Simulation summary

1. tetragonal Hf3ZrIr4Sb4 (P-42m, tetragonal): PBEsol elastic constant C33 238.9 GPa, elastic constant C44 60.54 GPa, highest zone-centre vibration of the computed cell 230.8 cm⁻¹, energy of mixing from HfIrSb and ZrIrSb in the P-42m structure 13.09 meV/atom, Poisson's ratio (Hill average) 0.318, longitudinal speed of sound in a polycrystal 4.405 km/s
2. orthorhombic In5GaP4Sb2 (C222, orthorhombic), neutral Sb-on-P antisite defect (SbP), periodic cell with 24 atoms: HSE12 computed widest gap near the Fermi level 1.213 eV, computed gap between filled and empty levels 1.213 eV